chalcopyrite LiInSe2 in I-42d by AMSET without the carriers' screening of phonons (r²SCAN's bands fitted to HSE06's, with spin-orbit coupling) -> Fröhlich scattering fraction for electrons in the impurity-free crystal at 600 K 98 %, best-to-worst-axis S²σ ratio at 600 K from AMSET, at the electron concentration that maximizes the best-axis S²σ 1.2, n-type PF_max at 600 K (AMSET, best axis) 3.2 μW/(cm K²), n-type electrical conductivity from AMSET at a carrier density of 10¹⁹ cm⁻³ and T = 600 K 57 S/cm, electron drift mobility μ computed using AMSET at a carrier density of 10¹⁹ cm⁻³ and 600 K 36 cm² V⁻¹ s⁻¹
CuIn5Se4S4 in P-42m by AMSET without the carriers' screening of phonons (r²SCAN's bands fitted to HSE06's, with spin-orbit coupling) -> Fröhlich scattering fraction for electrons in the impurity-free crystal at 600 K 97 %, best-to-worst-axis S²σ ratio at 600 K from AMSET, at the electron concentration that maximizes the best-axis S²σ 1.1, n-type PF_max at 600 K (AMSET, best axis) 4.2 μW/(cm K²), n-type electrical conductivity from AMSET at a carrier density of 10¹⁹ cm⁻³ and T = 600 K 110 S/cm, electron drift mobility μ computed using AMSET at a carrier density of 10¹⁹ cm⁻³ and 600 K 69 cm² V⁻¹ s⁻¹
chalcopyrite lithium gallium ditelluride by AMSET without the carriers' screening of phonons (r²SCAN's bands fitted to HSE06's, with spin-orbit coupling) -> Fröhlich scattering fraction for electrons in the impurity-free crystal at 600 K 89 %, best-to-worst-axis S²σ ratio at 600 K from AMSET, at the electron concentration that maximizes the best-axis S²σ 1.7, n-type PF_max at 600 K (AMSET, best axis) 17.6 μW/(cm K²), n-type electrical conductivity from AMSET at a carrier density of 10¹⁹ cm⁻³ and T = 600 K 18 S/cm, electron drift mobility μ computed using AMSET at a carrier density of 10¹⁹ cm⁻³ and 600 K 11 cm² V⁻¹ s⁻¹
tetragonal Cd₅OS₄ in I4̄m2 by AMSET without the carriers' screening of phonons (r²SCAN's bands fitted to HSE06's, with spin-orbit coupling) -> Fröhlich scattering fraction for electrons in the impurity-free crystal at 600 K 91 %, best-to-worst-axis S²σ ratio at 600 K from AMSET, at the electron concentration that maximizes the best-axis S²σ 1.0, n-type PF_max at 600 K (AMSET, best axis) 3.2 μW/(cm K²), n-type electrical conductivity from AMSET at a carrier density of 10¹⁹ cm⁻³ and T = 600 K 99 S/cm, electron drift mobility μ computed using AMSET at a carrier density of 10¹⁹ cm⁻³ and 600 K 62 cm² V⁻¹ s⁻¹
MgCdSi2P4 in I-4 by AMSET without the carriers' screening of phonons (r²SCAN's bands fitted to HSE06's, with spin-orbit coupling) -> Fröhlich scattering fraction for electrons in the impurity-free crystal at 600 K 93 %, best-to-worst-axis S²σ ratio at 600 K from AMSET, at the electron concentration that maximizes the best-axis S²σ 1.6, n-type PF_max at 600 K (AMSET, best axis) 29.7 μW/(cm K²), n-type electrical conductivity from AMSET at a carrier density of 10¹⁹ cm⁻³ and T = 600 K 105 S/cm, electron drift mobility μ computed using AMSET at a carrier density of 10¹⁹ cm⁻³ and 600 K 65 cm² V⁻¹ s⁻¹
tetragonal Cu₂MgSiTe₄ in I4̄2m by AMSET without the carriers' screening of phonons (r²SCAN's bands fitted to HSE06's, with spin-orbit coupling) -> Fröhlich scattering fraction for electrons in the impurity-free crystal at 600 K 83 %, best-to-worst-axis S²σ ratio at 600 K from AMSET, at the electron concentration that maximizes the best-axis S²σ 2.0, n-type PF_max at 600 K (AMSET, best axis) 16.6 μW/(cm K²), n-type electrical conductivity from AMSET at a carrier density of 10¹⁹ cm⁻³ and T = 600 K 90 S/cm, electron drift mobility μ computed using AMSET at a carrier density of 10¹⁹ cm⁻³ and 600 K 56 cm² V⁻¹ s⁻¹
tetragonal Ag₂InGaS₄ in I4̄ by AMSET without the carriers' screening of phonons (r²SCAN's bands fitted to HSE06's, with spin-orbit coupling) -> Fröhlich scattering fraction for electrons in the impurity-free crystal at 600 K 93 %, best-to-worst-axis S²σ ratio at 600 K from AMSET, at the electron concentration that maximizes the best-axis S²σ 1.0, n-type PF_max at 600 K (AMSET, best axis) 4.3 μW/(cm K²), n-type electrical conductivity from AMSET at a carrier density of 10¹⁹ cm⁻³ and T = 600 K 123 S/cm, electron drift mobility μ computed using AMSET at a carrier density of 10¹⁹ cm⁻³ and 600 K 77 cm² V⁻¹ s⁻¹
rhombohedral ScInSe₂ in R3̄m by AMSET without the carriers' screening of phonons (r²SCAN's bands fitted to HSE06's, with spin-orbit coupling) -> Fröhlich scattering fraction for electrons in the impurity-free crystal at 600 K 96 %, best-to-worst-axis S²σ ratio at 600 K from AMSET, at the electron concentration that maximizes the best-axis S²σ 6.0, n-type PF_max at 600 K (AMSET, best axis) 19.5 μW/(cm K²), n-type electrical conductivity from AMSET at a carrier density of 10¹⁹ cm⁻³ and T = 600 K 14 S/cm, electron drift mobility μ computed using AMSET at a carrier density of 10¹⁹ cm⁻³ and 600 K 9 cm² V⁻¹ s⁻¹